[r2SCAN+rVV10] V_Al at a (21-30) 180° domain wall in wurtzite AlN, IDB* structure, kink-kink separation 2.5 cells, kink-mediated wall motion using the existing kinks, defect charge state q = -3, areal density 1/(123 Å²) on the wall (remark: not checked against measurements; uncorrected for its images' field, which can attract the wall): magnitude of the defect energy difference between the two domains = 0.000 eV